Q: What does DFT (r2SCAN) give for an oxygen vacancy near the a-SiO2/β-Ga2O3(010) interface (3.1 Å into the amorphous SiO2 from interface 1, at a site bonded to 2 Si, Fermi level at the VBM of β-Ga2O3, against O2 molecules) (remark: one site in one model; not checked against measurements)?
A: The E^f (q = 0) is 5.21 eV.

Q: What does HSE06 (relaxed in HSE06) give for Cl_O in a-InGaZnO4 (n-type limit (EF at the CBM), chemical potentials set by ½Cl2 and ½O2, original first shell of the O site: Ga at 1.83 Å, Zn at 1.93 and 1.96 Å) (remark: a learned potential made the glass; not checked against measurements; one site in one model; includes a lasting rearrangement of the glass)?
A: The defect formation energy E^f[X^q] for q = +1 is 0.23 eV.

Q: What does optB88-vdW//rev-vdW-DF2 give for SiHCl2 adsorbed on Si-terminated CoSi2(111) precovered with 2.7 Me-amd per nm² (1.49 nm² cell, Me-amd: N,N'-dimethylacetamidinate) (remark: the same calculation in rev-vdW-DF2 missed its lab check on clean surfaces; the layer has a lower arrangement that the search missed)?
A: The formation energy referenced to gas-phase HCl, SiH4 and H2 is -2.98 eV.

Q: What does hybrid DFT (HSE06) give for V_Ga close to the coherent Al0.5Ga0.5N/GaN(0001) heterointerface, Al0.5Ga0.5N strained to GaN (6.2 Å into GaN off interface 1, the Ga polar face (0001) of GaN abutting Al0.5Ga0.5N, 4 N bonds, Fermi level at the valence-band edge of GaN, Ga referenced to α-Ga) (remark: one site in one model; a broken-symmetry spin state; a hybrid's energy for a metal is a doubtful reference; not checked against measurements)?
A: The E^f (q = +1) is 7.14 eV.

Q: What does HISS give for an O vacancy near the interface of Al2SiO5 on GaN(0001) (3.3 Å into the amorphous Al2SiO5 from interface 1, the Ga face, (0001), of GaN against Al2SiO5, at a site bonded to 2 Al + 1 Si, Fermi level at the VBM of GaN, against O2 molecules) (remark: one site in one model; not checked against measurements)?
A: The E^f (q = +1) is 4.53 eV and the E^f (q = 0) is 6.68 eV.

Q: What does hybrid DFT (HSE06) give for interstitial F in amorphous In-Ga-Zn oxide (In:Ga:Zn = 2:2:1) (at a site where it rests at charge -1 as a fluoride ion, with F bonded to In at 2.19 Å, In at 2.23 Å, In at 2.46 Å, Fermi level at the conduction band minimum, against ½F2) (remark: a learned potential made the glass; not checked against measurements; one site in one model)?
A: The defect formation energy E^f[X^q] for q = -1 is -3.15 eV.

Q: What does rev-vdW-DF2 give for CH2CNHCH_ads on nickel (111) (remark: this method missed its lab check)?
A: The formation energy referenced to gas-phase CH4, NH3 and H2 is 3.63 eV.

Task: estimate the optB88-vdW//rev-vdW-DF2 result for N atom adsorbed on the Pt(111) surface (remark: the same calculation in rev-vdW-DF2 missed its lab check).
Answer: ΔEf [NH3(g)/H2(g) reference] 1.03 eV

Q: What does RPBE//rev-vdW-DF2 give for RhCl adsorbate on RhSi(011) in the MnP structure type (axis setting b < a < c), Si-terminated and precovered with 7.6 Cl atoms per nm² (simulation cell of 1.58 nm² in the surface plane) (remark: the same calculation in rev-vdW-DF2 missed its lab check on clean surfaces; the surface itself rearranges; the layer rearranges into a higher form than its reference, and a lower one may exist)?
A: The formation energy, ΔE_form, using solid Rh, HCl gas and H2 gas as references is 1.02 eV.

Task: estimate the r2SCAN+rVV10//rev-vdW-DF2 result for CH3CH(CH3)NH adsorbed on Al-terminated Ni2Al3(10-11) (remark: the same calculation in rev-vdW-DF2 missed its lab check).
Answer: formation energy referenced to gas-phase CH4, NH3 and H2 0.41 eV

Q: What does optB88-vdW//rev-vdW-DF2 give for the SiI2CH3 adsorbate on the Si/Ti-terminated Ti5Si3(0001) facet (remark: the same calculation in rev-vdW-DF2 missed its lab check; the program warned about an electronic state)?
A: The formation energy (gas-phase reference states: CH4, SiH4, HI, H2) is -4.15 eV.

Q: What does hybrid DFT (HSE06) give for interstitial H near the Si3N4/Al0.25Ga0.75N interfaces on both polar faces (0.1 Å into the amorphous Si3N4 from interface 2, the N face, (000-1), of Al0.25Ga0.75N against Si3N4, bonded to 1 N at charge +1, bonded to 1 Si at charge -1, Fermi level at the VBM of Al0.25Ga0.75N, against H2 molecules) (remark: one site in one model; the H stays a proton, with its electrons on the stack's own atoms; not checked against measurements)?
A: The E^f (q = 0) is 0.25 eV.

Task: estimate the DFT (r2SCAN) result for missing N atom near the interface of a Si2N2O film on Si(001) (depth 0.4 Å in a-Si2N2O from interface 1, site with 3 Si bonds, Fermi level at the Si valence-band maximum, referenced to N2 molecules) (remark: one site in one model; not checked against measurements).
Answer: E^f (q = +1) 1.61 eV, E^f (q = 0) 2.85 eV and E^f (q = -1) 3.60 eV

Task: estimate the RPBE//rev-vdW-DF2 result for Ti(CH3)Cp2 adsorbed on Si-terminated TiSi(210) (axes b < c < a) (remark: the same calculation in rev-vdW-DF2 missed its lab check).
Answer: formation energy, ΔE_form, using solid Ti, CH4 gas and H2 gas as references 12.68 eV

Q: What does DD-PBE0 give for interstitial molecular N2 in amorphous indium zinc oxide (In:Zn = 1:3) (at a site beside a void where it rests at charge 0 as an N2 molecule, with N bonded to In at 2.47 Å, and N bonded to Zn at 2.18 Å, Fermi level at the conduction band minimum, against N2 gas) (remark: a learned potential made the glass; not checked against measurements; without dispersion; one site in one model; includes a lasting rearrangement of the glass)?
A: The defect formation energy E^f[X^q] for q = 0 is 1.86 eV.

Task: estimate the optB88-vdW//rev-vdW-DF2 result for CH3O adsorbed on Rh(111) precovered with 1.3 hfac per nm² (1.57 nm² cell, hfac: hexafluoroacetylacetonate) (remark: the same calculation in rev-vdW-DF2 missed its lab check on clean surfaces).
Answer: formation energy referenced to gas-phase CH4, H2O and H2 0.56 eV

Task: estimate the hybrid DFT (HSE06) result for an O vacancy near the interface of HfO2/SiO2 on Si(001) (2.8 Å into the amorphous HfO2 from interface 3, the second interface of SiO2 with HfO2, at a site bonded to 4 Hf, Fermi level at the VBM of Si, against O2 molecules) (remark: one site in one model; a nearby site is lower; a lower state of another sort isn't counted; not checked against measurements).
Answer: E^f (q = +1) 5.90 eV

Q: What does HISS give for O_i point defect near the interface of a-Al2O3 on a-InGaZnO4 (3.0 Å into the amorphous InGaZnO4 from interface 2, bonded to 1 In + 1 O + 1 Zn at charge 0, bonded to 1 Al + 2 In + 1 Zn at charge -2, Fermi level at the VBM of amorphous InGaZnO4, against O2 molecules) (remark: one site in one model; includes a wider rearrangement of the stack; not converged with the cell's size; its depth differs with its charge; not checked against measurements)?
A: The E^f (q = -2) is 4.89 eV.

Task: estimate the r2SCAN+rVV10//rev-vdW-DF2 result for the cyclic surface species cyclo[CCH2CHCHCH] on the mixed hafnium/nitrogen-terminated HfN(100) face (remark: the same calculation in rev-vdW-DF2 missed its lab check).
Answer: ΔEf [CH4(g)/H2(g) reference] 5.58 eV

Q: What does RPBE//rev-vdW-DF2 give for CH3CH2O adsorbed on the Ru(0001) surface precovered with 2.0 × 10^14 CH2CHCHCH2/cm² (simulation cell of 1.02 nm² in the surface plane) (remark: the same calculation in rev-vdW-DF2 missed its lab check on clean surfaces)?
A: The formation energy referenced to gas-phase CH4, H2O and H2 is 2.09 eV and the E_ads − E_ads(clean surface), positive if weaker is 0.26 eV.

Task: estimate the optB88-vdW//rev-vdW-DF2 result for SiCl adsorbed on Ni-terminated δ-Ni2Si(100) (axes b < a < c) precovered with 3.8 SiCl per nm² (simulation cell of 1.05 nm² in the surface plane) (remark: the same calculation in rev-vdW-DF2 missed its lab check on clean surfaces).
Answer: formation energy referenced to gas-phase SiH4, HCl and H2 -1.85 eV and E_ads − E_ads(clean surface), positive if weaker -0.18 eV

Task: estimate the r2SCAN+rVV10//rev-vdW-DF2 result for NH2 adsorbed on the Ir(111) surface with 1.2 preadsorbed Cp ligands per nm² (simulation cell of 1.61 nm² in the surface plane) (remark: the same calculation in rev-vdW-DF2 missed its lab check on clean surfaces).
Answer: ΔEf [NH3(g)/H2(g) reference] -0.42 eV

Task: estimate the hybrid DFT (HSE06) result for O interstitial defect in amorphous Ga2O3 (mean over 9 sites with 3 Ga around the defect's anion, Fermi level at the conduction band minimum, against ½O2) (remark: a learned potential made the glass; not checked against measurements, and a related check on crystals missed).
Answer: defect formation energy E^f[X^q] for q = -2 -2.30 eV

Task: estimate the rev-vdW-DF2 result for SiH2CH3 adsorbed on Si-terminated NbSi2(10-12) with 13.7 × 10¹⁴ atoms/cm² of predeposited Si (simulation cell of 1.53 nm² in the surface plane) (remark: this method missed its lab check on clean surfaces; the layer has a lower arrangement that the search missed).
Answer: formation energy referenced to gas-phase CH4, SiH4 and H2 -0.53 eV and E_ads − E_ads(clean surface), positive if weaker 0.33 eV